Simulation summary

BaCuSbSe3 in Pbam by r2SCAN+rVV10 -> mh* (∥ b) 1.4 m_e, hole mass parallel to the c-axis 2.5 m_e, hole eff. mass (a direction) 7.9 m_e
C17H12ClNO5 in P-1 by r2SCAN+rVV10 -> hole effective mass along [110] 16 m_e, effective hole mass 20° away from the [1−10] direction 25 m_e
Ba2Sb2O5 in P2_1/c by r²SCAN -> hole mass parallel to the c-axis 1.3 m_e, mh* (∥ b) 1.3 m_e, mh* (⊥ bc plane) 19 m_e
Tl2In3Br5 in C2/m by r2SCAN+rVV10 -> mh* (13° from c) 0.38 m_e, mh* perpendicular to that direction 0.36 m_e
potassium magnesium neptunium telluride (KMgNpTe3) in P2_1/m by r2SCAN+rVV10 -> mh* (∥ b) 1.8 m_e, hole effective mass at 5 degrees from the crystallographic a direction 4.3 m_e, mh* (5° from c*) 29 m_e
thallium silver rhodium fluoride (TlAg2RhF8) in P2/m by r²SCAN -> hole effective mass along [101] 1.6 m_e, mh* (∥ b) 3.1 m_e
C5H7Cl3N2O in P2_1/c by r2SCAN+rVV10 -> hole eff. mass (a direction) 1.8 m_e, hole effective mass mh* normal to the (001) plane 3.7 m_e, mh* (∥ b) 40 m_e
lead tellurate (PbTeO4) in C2/c by r²SCAN -> mh* (15° from c) 1.5 m_e, hole effective mass at 15° from the normal to the bc plane 2.8 m_e, mh* (∥ b) 9.7 m_e
Cs2CdGeS4 in Fddd by r2SCAN+rVV10 -> hole eff. mass (a direction) 1.2 m_e, hole mass parallel to the c-axis 1.4 m_e, mh* (∥ b) 6.1 m_e
YGe2NbO8 in I-4m2 by r²SCAN -> in-plane (ab) hole effective mass 2.7 m_e, hole mass parallel to the c-axis 4.8 m_e
bismuth scandium indium sulfide (BiScIn2S6) in P2_1/m by r2SCAN+rVV10 -> hole eff. mass (a direction) 0.60 m_e, mh* (∥ b) 0.77 m_e, hole effective mass mh* normal to the (001) plane 9.8 m_e
strontium gallium niobium oxide (Sr4GaNbO8) in P2_1/c by r²SCAN -> mh* (∥ b) 4.4 m_e, effective hole mass 31° away from the [10−1] direction 8.8 m_e, effective hole mass 20° away from the [101] direction 31 m_e